Calculated properties

Task: estimate the GGA-PBEsol result for orthorhombic InGa2As3(110) surface in C2221, No. 20 (d_slab = 16.5 Å).
Answer: valence band maximum below the vacuum level 4.75 eV

Q: What does r²SCAN give for a scandium dopant on a hafnium site (Sc_Hf) in hexagonal Laves phase HfFe2 (1 of 12 replaced) (remark: doubtful: it includes the strain energy of another functional's geometry)?
A: The substitution energy E_sub is 0.18 eV.

Task: estimate the SCAN+rVV10 result for a sulfur dopant on a selenium site (S_Se) in triclinic Y6P3TeSe2 in P-1, No. 2 (1 of 6 replaced) (remark: doubtful: it includes the strain energy of another functional's geometry).
Answer: substitution energy E_sub -0.38 eV

Q: What does r²SCAN+SOC give for tetragonal ZrAg2(100) surface in I4/mmm, No. 139 (d_slab = 3.5 Å)?
A: The WF is 4.04 eV.

Task: estimate the r²SCAN result for KLiPdCl6 in P312 (remark: doubtful).
Answer: me* 5.87 m_0

Q: What does HISS give for tetragonal CaPt4P2 in P42/mnm, No. 136?
A: The density of states within about 0.4 eV of the Fermi energy is 0.361 states/eV per atom.

Task: estimate the GGA-PBEsol result for tetragonal Pb4GeTe5 in I4, No. 79.
Answer: E_f -0.30 eV/atom

Task: estimate the r²SCAN result for a tantalum dopant on a tin site (Ta_Sn) (5-fold site) in monoclinic ZrSnS2Se2 in Cm, No. 8 (1 of 4 replaced).
Answer: a-axis lattice constant 12.89 angstrom, lattice constant b 7.528 angstrom, lattice parameter c 7.567 angstrom, ⟨dNN⟩ (dopant site, 5-fold coordination) 2.494 angstrom and relative change in volume per atom -0.814 %

Q: What does HSEsol give for neutral interstitial magnesium (Mg_i) in orthorhombic Mg14GaSn in Amm2, No. 38 (periodic cell with 32 atoms)?
A: The density of states within about 0.4 eV of the Fermi energy is 0.340 states/eV per atom.

Q: What does DD-PBE0 give for orthorhombic Li2H4O2BrI in Pmm2, No. 25?
A: The computed largest spacing between adjacent energy levels near the Fermi level is 6.202 eV and the computed occupied-unoccupied gap is 6.202 eV.

Task: estimate the LDA result for Mg substituting for Al in NiAs-type AlAs in P63/mmc (1 in 18) (remark: doubtful: it includes the strain energy of another functional's geometry).
Answer: substitution energy E_sub -0.03 eV

Q: What does SevenNet-l3i5 (machine-learned potential) give for Cu2SnSiF12 in P-1?
A: The E_f is -2.33 eV/atom.